Computed values

* MnPdSb4 (P2/m), ↑↑ spin arrangement: PBEsol unit-cell edge length a 5.807 Å, cell length b 3.339 Å, lattice parameter c 6.628 Å, density 8.377 g/cc, mean nearest-neighbour distance 2.581 Å
* MoMnIr6 (P-6m2): N12 (remark: not the ground state; doubtful: it includes the strain energy of another functional's geometry) formation energy per atom -0.23 eV atom⁻¹
* NbS2 (R-3m), +2.4% biaxial strain in the (0001) plane, other dimensions held: SCAN+rVV10 density of states within about 0.2 eV of the Fermi energy 0.678 states/eV per atom, average v_F 4.180 10⁵ m/s
* Mn2Co4AlSi (R-3m): r2SCAN density of states within about 0.2 eV of the Fermi energy 0.359 states/eV per atom, spin polarization P close to the Fermi level 82.62 %, VRH shear modulus G 127.6 GPa, Young's modulus (Voigt–Reuss–Hill average) 320.5 GPa, C11 417.8 GPa, C12 134.4 GPa
* Ag2InAsS4 (Ama2): PBEsol (remark: doubtful: the cells may differ in a second way, such as a distortion that only some of them made, so their differences needn't come from the stated change) energy per atom referenced to the I-4 atomic arrangement -19.68 meV per atom
* Cs2PdS2 (Immm): PBEsol formation energy per atom -0.94 eV atom⁻¹
* ScAuGa (P-62m): PBEsol atomic volume 17.9 Å3/atom
* MgNi4Ga3 (R-3m): MACE-MPA-0 (machine-learned potential) bulk modulus 135 GPa